According to RPBE, Li2O (Pn-3m, #224) (remark: doubtful: the cell is unstable against strain in DFT) has an elastic constant C11 of 43.93 GPa, an elastic constant C12 of 48.84 GPa and an elastic constant C44 of 29.08 GPa. At the PET-OMat-S (machine-learned potential) level, NiAgCuAl (F-43m, #216) shows an elastic constant C11 of 126.5 GPa, an elastic constant C12 of 138.6 GPa and an elastic constant C44 of 74.03 GPa. At the PET-OMAD-S (machine-learned potential) level, CuF (Fm-3m) (remark: doubtful: the cell is unstable against strain in DFT) shows an elastic constant C11 of 74.47 GPa, an elastic constant C12 of 112.6 GPa and an elastic constant C44 of -24.60 GPa. According to DFT (PBEsol), TiO2 (P42/nmc, #137) (remark: doubtful: the cell is unstable against strain in DFT) has an elastic constant C11 of 299.6 GPa, an elastic constant C12 of 331.2 GPa, an elastic constant C13 of 67.64 GPa, an elastic constant C33 of 193.8 GPa and an elastic constant C44 of -152.1 GPa. According to PET-OMAD-S+D3(BJ) (machine-learned potential), Hf2As2S (P-3m1) (remark: doubtful: it relaxed to a cell whose proportions differ from the given one's by over 8%) has an elastic constant C11 of 153.7 GPa, an elastic constant C12 of 24.77 GPa, an elastic constant C13 of 9.46 GPa, an elastic constant C33 of 77.52 GPa and an elastic constant C44 of -39.91 GPa. At the SevenNet-0 (machine-learned potential) level, Pd2Si (P63/mmc) shows an elastic constant C11 of 158.4 GPa, an elastic constant C12 of 265.6 GPa, an elastic constant C13 of 139.4 GPa, an elastic constant C33 of 232.6 GPa and an elastic constant C44 of 35.93 GPa. According to SevenNet-l3i5 (machine-learned potential), Cd2PtZn (P4/mmm, #123) has an elastic constant C11 of 95.49 GPa, an elastic constant C12 of 105.6 GPa, an elastic constant C13 of 94.48 GPa, an elastic constant C33 of 167.1 GPa and an elastic constant C44 of 25.84 GPa. At the PET-OMat-S (machine-learned potential) level, ordered CoPdSi0.5Ge0.5 (P-6m2, #187) (remark: not the ground state) shows an elastic constant C11 of 92.79 GPa, an elastic constant C12 of 335.7 GPa, an elastic constant C13 of 99.09 GPa, an elastic constant C33 of 271.7 GPa and an elastic constant C44 of 33.76 GPa. According to PET-MAD-S 1.6 (machine-learned potential), La3Mg (Pm-3m, #221) has an elastic constant C11 of 11.90 GPa, an elastic constant C12 of 33.06 GPa and an elastic constant C44 of 8.79 GPa. At the GFN1-xTB (tight binding) level, fcc Nb (remark: doubtful: the cell is unstable against strain in DFT) shows an elastic constant C11 of 31.80 GPa, an elastic constant C12 of 114.9 GPa and an elastic constant C44 of -32.29 GPa. At the MACE-MPA-0 (machine-learned potential) level, AgPd2AuGe2 (P3m1, #156) shows an elastic constant C11 of 109.9 GPa, an elastic constant C12 of 127.3 GPa, an elastic constant C13 of 71.33 GPa, an elastic constant C33 of 72.14 GPa and an elastic constant C44 of 16.52 GPa. According to DFT (PBE), W (Fm-3m) (remark: doubtful: the cell is unstable against strain in DFT) has an elastic constant C11 of 81.76 GPa, an elastic constant C12 of 384.7 GPa and an elastic constant C44 of -138.3 GPa. According to DFT (PBEsol), CsBaI3 (Pm-3m, #221) (on the lattice of CsPbI3) has an elastic constant C11 of 67.52 GPa, an elastic constant C12 of 6.66 GPa and an elastic constant C44 of 0.21 GPa. At the PBE+D3(BJ) level, 1T-SnSSe (remark: doubtful) shows an elastic constant C11 of 113.0 GPa. At the BLYP level, bcc Ru (remark: doubtful: the cell is unstable against strain in DFT) shows an elastic constant C11 of 32.59 GPa, an elastic constant C12 of 347.4 GPa and an elastic constant C44 of 139.5 GPa. According to MACE-MPA-0+D3(BJ) (machine-learned potential), NaInO2 (R-3m, #166) (on the lattice of AgInO2) has an elastic constant C11 of 156.1 GPa, an elastic constant C12 of 60.74 GPa, an elastic constant C13 of 46.57 GPa, an elastic constant C33 of 247.0 GPa and an elastic constant C44 of -33.70 GPa.